r²SCAN predicts that oxygen-vacancy–nitrogen complex near the interface of an amorphous HfO2 film on amorphous InGaZn4O7 (1.0 Å into the a-HfO2 from interface 1) (remark: one site in one model; the defect moves or rebonds away from this site; a lower structure may be missing; not checked against measurements) has a N binding energy with E_F at the conduction band edge of a-InGaZn4O7 (free-atom reference, positive = bound) of 1.99 eV.
HISS predicts that oxygen-vacancy–nitrogen complex near the interface of an amorphous Al2O3 film on amorphous In3GaZn2O8 (6.7 Å into the a-In3GaZn2O8 from interface 2) (remark: one site in one model; the defect moves or rebonds away from this site; a lower structure may be missing; includes a wider rearrangement of the stack; an unsure charge correction; not checked against measurements) has a N binding energy with E_F at the valence band edge of a-In3GaZn2O8 (free-atom reference, positive = bound) of 5.18 eV and a N binding energy with E_F at midgap of a-In3GaZn2O8 (free-atom reference, positive = bound) of 2.00 eV.
r²SCAN gives oxygen-vacancy–nitrogen complex near the interface of an amorphous SiO2 film on amorphous InGaZnO4 (0.3 Å into the a-SiO2 from interface 1) (remark: one site in one model; a nearby site is lower; a lower state of another sort isn't counted; includes a wider rearrangement of the stack; not checked against measurements) an E_bind of N (isolated-atom reference, positive = stable against loss of the atom), same charge +2 with and without the atom of 3.21 eV, a N binding energy with E_F at the valence band edge of a-InGaZnO4 (free-atom reference, positive = bound) of 4.34 eV, a N binding energy with E_F at midgap of a-InGaZnO4 (free-atom reference, positive = bound) of 3.58 eV and a N binding energy with E_F at the conduction band edge of a-InGaZnO4 (free-atom reference, positive = bound) of 4.90 eV.
r²SCAN predicts that oxygen-vacancy–nitrogen complex near the interface of an amorphous Al2O3 film on amorphous InGaZnO4 (0.7 Å into the a-InGaZnO4 from interface 2) (remark: one site in one model; a lower structure may be missing; includes a wider rearrangement of the stack; an unsure charge correction; not checked against measurements) has an E_bind of N (isolated-atom reference, positive = stable against loss of the atom), same charge +2 with and without the atom of 1.70 eV and a N binding energy with E_F at the valence band edge of a-InGaZnO4 (free-atom reference, positive = bound) of 2.53 eV.